ScInPbCl6 (P312, trigonal) (ε_[0001] = +1.5%, uniaxial) was studied in Hartree-Fock, where its calculated minimum direct band gap equals 10.20 eV.